DFT results

formula	space group	case	experimental value	method	remark	surface formation energy [J/m2]
zinc blende CdSe	F-43m, cubic	(110) slab, film thickness 10.9 Å	-	PET-MAD-S 1.6 (machine-learned potential)	-	0.37
RbC8	P6/mmm, hexagonal	(10-10) slab, film thickness 8.6 Å	-	DFT (PBE)	-	2.49
orthorhombic InS	Pnnm	(010) surface, 10.7 Å film	-	DFT (PBEsol)	-	0.79
Sn2HfCdAu2	R3m, rhombohedral	(11-20) slab, film thickness 9.2 Å	-	revPBE	doubtful: it includes the strain energy of another functional's geometry	0.90
Al5P4As	Imm2, orthorhombic	(100) slab, film thickness 5.8 Å	-	DFT (r2SCAN)	-	1.07
BC2N	P2221, orthorhombic	(110) slab, film thickness 10.2 Å	-	DFT (PBEsol)	-	3.41
Ga2BSbAs2	P3m1	(11-20) surface, 3.9 Å film	-	DFT (PBEsol)	-	0.61
Ga2AsSb	P3m1	(11-20) surface, 10.6 Å film	-	SevenNet-l3i5 (machine-learned potential)	-	0.41
CuNi	P4/nmm, tetragonal	(001) slab, film thickness 7.0 Å	-	EAM (force field)	-	2.24
HfSnS4	Imma	(110) surface, 10.2 Å film	-	PET-OMAD-S (machine-learned potential)	-	0.46
rock salt NiO	-	(110) slab, film thickness 5.7 Å	-	DFT (LDA)	doubtful	1.29
Co2Pd	I4/mmm	(110) surface, 9.4 Å film	-	DFT (PBE)	-	1.91
wurtzite MgO	-	(11-20) slab, film thickness 6.6 Å	MgO (Fm-3m): mean surface energy 1.2 J/m² (approximate)	DFT (r2SCAN)	-	1.55
Ag2Cd	Immm	(001) surface, 9.0 Å film	-	SevenNet-l3i5 (machine-learned potential)	-	0.82
Ni2Pt	Immm, orthorhombic	(100) slab, film thickness 6.7 Å	-	DFT (PBE)	-	2.03
Hf3CN2	Immm, orthorhombic	(010) slab, film thickness 4.6 Å	-	PET-MAD-S 1.6 (machine-learned potential)	-	1.79